DFT results

A Li dopant on an Al site in aluminum nitride (charge +1, spin 3/2, about C3v symmetry, nucleus: N with 4 Al at 1.87 to 1.94 Å, 3.13 Å from the atom with the most spin) was studied in r2SCAN on HSE06 geometries, where its quadrupole coupling eQVzz/h of ¹⁴N equals 0.23 MHz and its net spin on the atom (in its Voronoi cell) equals 0.028 electrons.
A vanadium dopant on a Si site in sinoite (disilicon dinitride oxide) (charge 0, spin 1/2, about C1 symmetry, nucleus: N with 2 Si at 1.71 to 1.72 Å and 1 V at 1.84 Å, 1.84 Å from the atom with the most spin) was studied in DFT-HSE06 (remark: the sign means little, as η is near 1), where its quadrupole coupling eQVzz/h of ¹⁴N equals 0.69 MHz and its field-gradient asymmetry η equals 0.98.
Si on Hf's site next to interstitial N in monoclinic HfO2 in P21/c (charge +2, spin 1/2, about C1 symmetry, nucleus: N with 2 O at 1.30 to 1.32 Å and 1 Si at 1.78 Å, part of the defect and with the most spin) was studied in r2SCAN on HSE06 geometries, where its quadrupole coupling eQVzz/h of ¹⁴N equals 4.93 MHz and its net spin on the atom (in its Voronoi cell) equals 0.572 electrons.
N on O's site next to a vacancy of Al in theta-Al2O3 in C2/m (charge -3, spin 1/2, on the Al site with 4 O at a mean 1.77 Å and the O site with 3 Al at a mean 1.83 Å, about Cs symmetry, nucleus: N with 2 Al at 1.92 Å, part of the defect and with the most spin) was studied in r2SCAN on HSE06 geometries, where its quadrupole coupling eQVzz/h of ¹⁴N equals 5.16 MHz and its net spin on the atom (in its Voronoi cell) equals 0.896 electrons.